{"compound": "In-Ga-Zn oxide (amorphous, 1:4:1 metal atomic ratio)", "system": "O atom (bonded to 3 Ga; 2.88 Å from the defect) at an O vacancy (charge +2; the missing O was bonded to 1 In and 2 Ga; nearest metals Ga at 2.6 Å, In at 2.6 Å, Ga at 2.8 Å, Ga at 3.0 Å and Ga at 3.2 Å)", "method": "HSE06 on r2SCAN geometries", "remark": "such values missed their lab check; a learned potential made the glass", "¹⁷O C_Q [MHz]": 5.19}
{"compound": "IrSi", "space_group": "Pnma", "system": "Hf migration by the vacancy mechanism, on Ir's site, paired with a vacancy of Ir, axes b < a < c, rich limits set by the pure elements or spontaneous vacancies, ignoring other compounds", "method": "optB86b-vdW on r2SCAN geometries", "remark": "the same calculation in r2SCAN missed its lab check; diffusion in real samples may be far faster", "diffusion activation energy at the equilibrium vacancy concentration under Ir-rich conditions [eV]": 4.03, "diffusion activation energy at the equilibrium vacancy concentration under Si-rich conditions [eV]": 2.74}
{"compound": "3C-SiC:Be (F-43m, 1.56% of Si sites, [Be] = 7.6×10²⁰ cm⁻³)", "system": "non-SOC calculation, ordered array of charge-neutral dopants, undoped r2SCAN cell parameters, dopant point group 3m", "method": "r2SCAN", "remark": "not checked against measurements; another form is close in energy, and other methods may prefer it", "M_tot per dopant [Bohr magnetons]": 1.09, "Be magnetic moment [Bohr magnetons]": 0.03, "magnetic moment on the nearest neighbors of Be [Bohr magnetons]": 0.42}
{"compound": "scission of the Si-N bond of Si(NH2)2(OH)-NHSiH3 (a Si3N4 model cluster) by OH⁻ in aqueous solution", "system": "microsolvated by 2 extra waters, 1 mol/L etchant, associative route", "method": "DLPNO-CCSD(T)/CBS//B3LYP-D4 plus ωB97M-V/SMD solvation", "remark": "this method missed its lab check", "complexation free energy at 25 °C (reactant complex minus separated reactants) [kJ mol⁻¹]": -6.7, "relative Gibbs energy of TS1 (Si-O bond forming and H transfer, 25 °C, separated reactants taken as zero) [kJ mol⁻¹]": 59.7, "Gibbs energy of the addition intermediate at 25 °C measured from the isolated reactants [kJ mol⁻¹]": 16.0, "Gibbs free energy ΔG at 25 °C of the second transition state, involving cleavage of the Si–N bond and 2 hydrogen transfers, referenced to infinitely separated reactants [kJ mol⁻¹]": 52.4, "Gibbs energy ΔG of the post-reactive complex relative to the reactants at infinite separation (25 °C) [kJ mol⁻¹]": -31.1}